At the mBEEF level, the (100) surface plane of MoCoNi2 (space group I4/mmm) (8.7 Å thick film) shows a vacuum work function of 4.69 eV. According to r²SCAN, Pt5Ag3 (space group Cm) has an a of 5.676 Å, a b of 16.07 Å and a lattice parameter c of 2.785 Å. According to r²SCAN, a mercury-on-indium substitution (Hg_In) in In2S2Se (space group C2/c) (site fraction 1/12) has a substitution energy of 2.51 eV. At the r²SCAN level, Ni substituting for Pt in Ir2Pt (space group Cmcm) (1 in 12) shows a substitution energy of -0.10 eV. At the r²SCAN level, LaRuIrGa2 (space group I-4m2) shows a mean density of states in a window of roughly ±0.2 eV centred on E_F of 0.386 states/eV per atom. At the r²SCAN+SOC level, a beryllium-on-tin substitution (Be_Sn) in A15 Ta3Sn (site fraction 1/8) shows a substitution energy of 1.36 eV. According to r²SCAN, As substituting for Ge (site 5 of 6) in Sn5Ge6Si5 (space group P1) (1 in 12) has an a of 4.189 Å, a b of 7.188 Å, a lattice parameter c of 14.18 Å, a ⟨d⟩ from the doped site to its 4 NNs of 2.592 Å and a volume change per atom of 0.403 %. According to r²SCAN, a gallium-on-aluminum substitution (Ga_Al) (site 1 of 2) in MnAl3 (space group I4/mmm) (site fraction 1/27) (remark: doubtful: the average over energy may be far from the value at the Fermi level itself, and can even change the other way) has a mean density of states in a window of roughly ±0.4 eV centred on E_F of 0.286 states/eV per atom and a degree of spin polarisation around E_F of 30.53 %. According to r²SCAN, a neutral zirconium monovacancy (V_Zr) in Hf3Zr3NiSb2 (space group P31m) (cell size N_atoms = 27) has a mean density of states in a window of roughly ±0.4 eV centred on E_F of 0.778 states/eV per atom. At the HSE06 level, a thallium-on-aluminum substitution (Tl_Al) (next to 10 Al and 2 Si) in Al8Si (space group I4/mmm) (site fraction 1/64) shows a substitution energy of 1.39 eV. At the LDA level, Sn2GeSi2C (space group Cm) shows a calculated band gap of 0.00 eV. At the PBEsol level, the (110) surface of FeCo2Al3 (space group P4/mmm) (8.0 Å film) shows a total magnetic moment per atom of 0.29 μB/atom. At the SevenNet-l3i5+D3(BJ) (machine-learned potential) level, KZrF5 (space group Immm) shows a bulk modulus B of 32 GPa. At the rVV10 level, a two-dimensional structure of Sb2SeTe2 (space group P-1) (layer count 1) shows a cleaving energy of 0.43 J m⁻². At the evGW0@r²SCAN level, LiNbO3-type MgTiO3 (space group R3c) shows a calculated largest energy gap near the Fermi level of 6.049 eV and a calculated E_LUMO − E_HOMO of 6.049 eV. In the lab, MgTiO3 (R-3) shows a band gap of 3.7 eV (298 K). According to r²SCAN+D3(BJ)-ATM, the (010) surface plane of K2HgTe2 (space group C2/m) (10.6 Å thick film) has an IP of 4.83 eV. According to WC, BaCuSO (space group Pmmm) has a mean density of states in a window of roughly ±0.4 eV centred on E_F of 0.435 states/eV per atom. According to HSE03, Sc2RuSn (space group P4/mmm) has an average Fermi velocity of 5.919 10⁵ m/s. According to PET-MAD-S 1.6 (machine-learned potential), FrAg2CuS2 (space group C2/m) (remark: doubtful: it relaxed to a cell whose proportions differ from the given one's by over 8%) has an atomic volume of 31.1 Å3/atom. According to TASK, the (010) surface of Sc2WBiO8 (space group Cmmm) (3.4 Å film) has a calculated band gap of 0.00 eV. According to r²SCAN, Cr3Rh4 (space group C2/m) has an atomic volume of 12.8 Å3/atom. At the r²SCAN level, NaNiF3 (space group Cmcm) (remark: not the ground state) shows a maximum atom-resolved spin moment of 1.755 Bohr magnetons. When NaNiF3 (perovskite, Pnma) is measured, the ordered moment is 2.2 μB (for Ni, neutron diffraction). According to r²SCAN, a neutral Co-on-Ti antisite in TiCoSi (space group P4/nmm) (24-atom cell) has a mean density of states in a window of roughly ±0.4 eV centred on E_F of 0.597 states/eV per atom, a degree of spin polarisation around E_F of -0.53 %, a total spin magnetic moment of the cell of 2.762 Bohr magnetons and a maximum atom-resolved spin moment of 1.844 Bohr magnetons. According to MGGAC, the (010) surface of Y2IrNi (space group Amm2) (3.9 Å film) has a mean density of states in a window of roughly ±0.2 eV centred on E_F of 0.632 states/eV per atom.